Simulation summary

Calculations on an O vacancy with 2 H atoms added near the interface between amorphous Al<sub>2</sub>O<sub>3</sub> and β-Ga<sub>2</sub>O<sub>3</sub>(-201) (3.3 Å into β-Ga<sub>2</sub>O<sub>3</sub> from interface 1) with HSE06 (remark: one site in one model; includes a wider rearrangement of the stack; its depth differs with its charge; this method missed its lab check) yield a transition level above valence band of β-Ga2O3 (+2/0) of 4.02 eV.
Calculations on the oxygen-vacancy–chlorine complex near the interface of a-SiO<sub>2</sub>-capped β-Ga<sub>2</sub>O<sub>3</sub>(-201) (1.0 Å into β-Ga<sub>2</sub>O<sub>3</sub> from interface 1) with r2SCAN (remark: one site in one model; one charge is only metastable; the same calculation in HSE06 missed its lab check) yield a transition level above valence band of β-Ga2O3 (+1/0) of 3.20 eV and a transition level above valence band of β-Ga2O3 (0/-1) of 3.63 eV.